Computed values

r2SCAN+rVV10 gives WTa3STe7 in Cm (remark: doubtful: the cell's symmetry or starting geometry may have kept it from a lower structure) a DOS near EF (about ±0.4 eV) of 0.559 states/eV per atom.
MS0 predicts that a neutral vacant Y site (6-fold site) in Y4TeSe2 in R-3m (28 atoms per supercell) has a DOS near EF (about ±0.4 eV) of 0.597 states/eV per atom.